## (111) face of TiN with a complete NH adlayer in the bulk-continuation nitrogen sites, reaction N-H* + RuCp2 → N-Ru(C5H5)* + CpH (RuCp2 = bis(cyclopentadienyl)ruthenium), at a gas pressure of 10 Pa, in a 0.93 nm² simulation cell
transition-state theory on optB88-vdW//r2SCAN+rVV10 results
remark: r2SCAN+rVV10 missed its lab check on sticking probabilities
log10 of net reaction events per site per second at 150 °C, disregarding competing reactions: -25.3
log10 of net reaction events per site per second at 250 °C, disregarding competing reactions: -20.3
log10 of net reaction events per site per second at 350 °C, disregarding competing reactions: -16.9
log10 of net reaction events per site per second at 450 °C, disregarding competing reactions: -14.4

## amorphous SiO₂ with 4.1 OH/nm², reaction O-[C3H9Si]* + Mo(MeCp)(CO)2(NO) → O-Mo(CO)2(NO)* + [C3H9Si]MeCp (Mo(MeCp)(CO)2(NO) = dicarbonyl(methylcyclopentadienyl)(nitrosyl)molybdenum) at a full inhibitor layer of (dimethylamino)trimethylsilane (bound by SiMe3(NMe2) + H* → SiC3H9* + C2H7N; 2.8 per nm²), less one molecule per cell,, surface cell area 1.45 nm²
r2SCAN+rVV10 results
remark: not checked against measurements; one patch of a glass that a learned potential made; the slab has a lower form
energy of the adsorbed products relative to the separated reactants: 2.35 eV
E(separated products) − E(separated reactants): 2.57 eV

## pristine W(110), reaction [C6H5N]H* + Hf(OiPr)4 → [C6H5N]Hf(OiPr)3* + iPrOH (Hf(OiPr)4 = tetraisopropoxohafnium) at a full inhibitor layer of aniline (bound by aniline → C6H6N* + ½ H2; 2.7 per nm²), at a gas pressure of 10 Pa, in a 1.48 nm² simulation cell
transition-state theory on optB88-vdW//r2SCAN+rVV10 results
remark: not checked against measurements; an unconfirmed saddle; with estimated vibrations
Arrhenius activation energy of the reaction from the adsorbed state at 250 °C: 0.92 eV
decadic logarithm of the rate coefficient in s⁻¹ for reaction out of the adsorbed state at 250 °C: 1.5
log10 of the back-reaction rate constant in s⁻¹ at 250 °C: 6.8
log10 of the reactive uptake coefficient at 250 °C: -4.2

## amorphous Al₂O₃ with 7.2 OH/nm², reaction C8H11O2Si* + H2 → C8H12O2Si + H* at a full inhibitor layer of trimethoxy(phenyl)silane (bound by SiPh(OMe)3 + H* → SiC8H11O2* + CH4O; 1.8 per nm²), surface cell area 1.11 nm²
rev-vdW-DF2//r2SCAN+rVV10 results
remark: r2SCAN+rVV10 missed its lab check on layers' densities and losses; a higher saddle may lie on the way; one patch of a glass that a learned potential made; the slab has a lower form
activation energy Ea referenced to the adsorbed state: 2.00 eV
ETS relative to the separated reactants: 1.92 eV